Q: What does r2SCAN+rVV10 give for tetragonal BiOI (P4/nmm)?
A: The number of 5p electrons per iodine atom in filled states is 5.3 and the occupied I 5p band center relative to the valence band maximum is -1.24 eV.

Q: What does DFT-r2SCAN give for HgRb2GeO4 (I-4)?
A: The number of 4p electrons per rubidium atom in filled states is 6.0, the occupied Rb 4p band center relative to the valence band maximum is -9.47 eV, the number of 5d electrons per mercury atom in filled states is 9.9, the occupied Hg 5d band center relative to the valence band maximum is -4.95 eV, the number of 4s electrons per germanium atom in filled states is 0.5 and the occupied Ge 4s band center relative to the valence band maximum is -6.44 eV.

Task: estimate the DFT-r2SCAN result for Al4SrS7 (Pmn21).
Answer: number of 3p electrons per aluminum atom in filled states 1.6, number of 3p electrons per sulfur atom in filled states 4.9 and occupied S 3p band center relative to the valence band maximum -1.88 eV

Q: What does r2SCAN+rVV10 give for SmTe2 (P4/nmm)?
A: The number of 5d electrons per samarium atom in filled states is 2.0, the number of 5s electrons per tellurium atom in filled states is 1.8, the band center ε_5s − EF of occupied Te states is -11.61 eV, the number of 5p electrons per tellurium atom in filled states is 4.4 and the band center ε_5p − EF of occupied Te states is -3.27 eV.

Q: What does DFT-r2SCAN give for La2NBr2F (Ibam)?
A: The number of 4p electrons per bromine atom in filled states is 5.4, the occupied Br 4p band center relative to the valence band maximum is -2.52 eV, the number of 2p electrons per fluorine atom in filled states is 5.5 and the occupied F 2p band center relative to the valence band maximum is -5.24 eV.

Q: What does r2SCAN+U give for MnRbF4 (P21/c)?
A: The number of 4p electrons per rubidium atom in filled states is 6.0, the occupied Rb 4p band center relative to the valence band maximum is -8.58 eV, the number of 3d electrons per manganese atom in filled states is 4.8, the occupied Mn 3d band center relative to the valence band maximum is -3.58 eV, the number of 2p electrons per fluorine atom in filled states is 5.7 and the occupied F 2p band center relative to the valence band maximum is -3.59 eV.

Q: What does DFT-r2SCAN give for Ga3La5Ca (P63/mcm)?
A: The number of 4p electrons per gallium atom in filled states is 2.3 and the band center ε_4p − EF of occupied Ga states is -1.29 eV.

Q: What does DFT-r2SCAN give for Hf8Si (I4/mmm)?
A: The number of 5d electrons per hafnium atom in filled states is 3.1, the band center ε_5d − EF of occupied Hf states is -1.70 eV, the number of 3p electrons per silicon atom in filled states is 3.1 and the band center ε_3p − EF of occupied Si states is -3.22 eV.

Task: estimate the DFT-r2SCAN result for Y3NiZn2 (Pnma).
Answer: number of 4d electrons per yttrium atom in filled states 2.4, band center ε_4d − EF of occupied Y states -1.62 eV, number of 3d electrons per nickel atom in filled states 8.9, band center ε_3d − EF of occupied Ni states -1.95 eV, number of 3d electrons per zinc atom in filled states 9.9 and band center ε_3d − EF of occupied Zn states -7.22 eV

Q: What does DFT-r2SCAN give for InAu2Ag5 (Pbam)?
A: The number of 4d electrons per silver atom in filled states is 9.9, the band center ε_4d − EF of occupied Ag states is -4.83 eV, the number of 5d electrons per gold atom in filled states is 9.7, the band center ε_5d − EF of occupied Au states is -4.55 eV, the number of 5s electrons per indium atom in filled states is 1.4 and the band center ε_5s − EF of occupied In states is -5.99 eV.

Task: estimate the DFT-r2SCAN result for AuPt5La6 (C2/m).
Answer: number of 5d electrons per gold atom in filled states 9.6 and band center ε_5d − EF of occupied Au states -5.22 eV

Q: What does DFT-r2SCAN give for InZrY2C (P4/mmm)?
A: The number of 5p electrons per indium atom in filled states is 2.6, the band center ε_5p − EF of occupied In states is -1.71 eV, the number of 2p electrons per carbon atom in filled states is 3.3 and the band center ε_2p − EF of occupied C states is -2.63 eV.